Computed values

Formula; Symmetry; System; Functional; Remark; Substitution energy [eV]
orthorhombic HgZn₃Te₄; Pmn2₁; Bi-for-Te substitution (Bi_Te) (site 1 of 3), 1 in 16; HSE06; doubtful: it includes the strain energy of another functional's geometry; 2.24
tetragonal NbCrPt₆; P4/mmm; Mo-for-Cr substitution (Mo_Cr), 1 in 4; WC; doubtful: it includes the strain energy of another functional's geometry; 0.58
tetragonal GeSi₃; P-4m2; P-for-Ge substitution (P_Ge) (site 1 of 2), 1 in 12; r2SCAN; doubtful; 0.31
Au3Ag; Cmmm; Cu substituting for Ag, 1 in 8; PBEsol; -; 0.22
orthorhombic Ca₂Bi₂O₇; Imma; As-for-Bi substitution (As_Bi) (site 1 of 2), 1 in 8; PBEsol; -; -1.31
D022 NbPd₃; I4/mmm; Ge-for-Nb substitution (Ge_Nb), 1 in 9; PBEsol; -; 0.49
monoclinic Pt₃Si; -; Ir-for-Pt substitution (Ir_Pt) (site 2 of 3), 1 in 24; optPBE-vdW; doubtful: it includes the strain energy of another functional's geometry; 0.45
cubic magnesium dioxide; -; Ni-for-Mg substitution (Ni_Mg), 1 in 16; HSE06; -; 2.52